Sc3SiC in Pm-3m
functional: MS-B86bl
heat of formation: -0.69 eV/atom

GeSi6C in P3m1, (0001) in-plane biaxial strain of +1.5%
functional: r²SCAN
remark: without LO-TO splitting
highest-frequency Γ mode without LO–TO splitting: 639 cm⁻¹

Li2SnGeSe2S2 in Fmm2
functional: EV93
average electronic part of the relative permittivity: 7.091
orientationally averaged refractive index in the long-wavelength limit: 2.663

Sr2Mg2HfScPt4 in C222
functional: PET-OMat-S (machine-learned potential)
mean atomic volume: 22.8 Å³/atom

Mo8NbW in P-1
functional: PET-OMat-S (machine-learned potential)
mean atomic volume: 16.0 Å³/atom

Cd2HgMgSSe3 in Pm
functional: PET-OMat-S (machine-learned potential)
mean atomic volume: 28.3 Å³/atom

Mg2Cd3S4Se in Imm2, (001) in-plane biaxial strain of +1.5%
functional: GGA-PBEsol
mean atomic volume: 24.6 Å³/atom

Cs2H2FCl3 in Fmm2, +2.4% uniaxial strain along [100]
functional: PET-OMat-S (machine-learned potential)
energy difference ΔE with respect to the unstrained lattice: 0.810 meV per atom
uniaxial normal stress (compression negative): 0.384 GPa

ScZn2SbS5O in P1
functional: r²SCAN
mean atomic volume: 18.7 Å³/atom

FePdCu2 in P4mm, -2% uniaxial strain parallel to [100]
functional: GGA-PBEsol
mean atomic volume: 12.2 Å³/atom

Ti2MoZr6N3 in C2/m
functional: GGA-PBEsol
lowest zone-centre optic mode frequency (negative when imaginary): 79.04 cm⁻¹

LaPdAs in I41md
functional: GGA-PBEsol
bulk modulus B: 105 GPa

La2ScInO6 in R-3
functional: MS-PBEl
remark: doubtful: it includes the strain energy of another functional's geometry
heat of formation: -2.98 eV/atom

B2NP in Pmn21
functional: HSE
remark: doubtful
conduction-band effective mass: 0.65 m₀

HfZrO4 in Pmn21
functional: r²SCAN
G_H: 104.1 GPa
isotropic Young's modulus in the Voigt–Reuss–Hill (VRH) scheme: 274.0 GPa
VRH Poisson's ratio: 0.317
longitudinal acoustic velocity (polycrystalline average): 6.461 km s⁻¹
aggregate shear-wave velocity V_S: 3.348 km s⁻¹

D019 MoIr3, (0001)-plane biaxial strain: +1.5%, cell clamped out of plane
functional: TPSS
D(E) averaged from about 0.2 eV below to about 0.2 eV above E_F: 0.632 states/eV per atom